Computed values

delta-tungsten mononitride in #187, -0.8% uniaxial strain along [1-100]; SevenNet-0 (machine-learned potential); lowest optical phonon frequency at Γ (imaginary shown as negative) 302.2 cm^-1
rutile hafnium(IV) oxide; DFT (PBE); lowest optical phonon frequency at Γ (imaginary shown as negative) 94.03 cm^-1
tetragonal TaScBa2O6 in #123, on the lattice of Ba2AlTaO6; DFT (PBE); lowest optical phonon frequency at Γ (imaginary shown as negative) 71.04 cm^-1
tetragonal SiGe2C in #115, +0.5% uniaxial strain along [100]; PET-MAD-S 1.6 (machine-learned potential); lowest optical phonon frequency at Γ (imaginary shown as negative) 143.8 cm^-1
rhombohedral GaTlPAs in #160; PET-OMAD-S (machine-learned potential); lowest optical phonon frequency at Γ (imaginary shown as negative) 41.45 cm^-1
LiCr3O8 in Pnnm; PET-OMat-S (machine-learned potential) (remark: not the ground state); lowest optical phonon frequency at Γ (imaginary shown as negative) 101.2 cm^-1
cubic strontium titanium trioxide, +0.8% biaxial strain in the (110) plane; DFT (PBEsol); lowest optical phonon frequency at Γ (imaginary shown as negative) -128.1 cm^-1
hcp cobalt metal in #194, +1.2% biaxial strain in the (0001) plane; SevenNet-0 (machine-learned potential); lowest optical phonon frequency at Γ (imaginary shown as negative) 131.1 cm^-1